Calculated properties

r2SCAN run on LiAl(CN2)2 in I-42d, (211) surface finished: specific surface energy = 0.56 J/m^2
r²SCAN+rVV10 run on Ca2PtInGaAs3 in P-3m1, (01-12) surface (remark: perhaps lowered by a distortion) finished: specific surface energy = 0.91 J/m^2
r2SCAN run on La4Ti3O12 in P31c, (11-21) surface finished: specific surface energy = 1.14 J/m^2
r2SCAN run on Cu4Ti11S24 in R-3, (10-14) surface (remark: perhaps lowered by a distortion) finished: specific surface energy = 0.35 J/m^2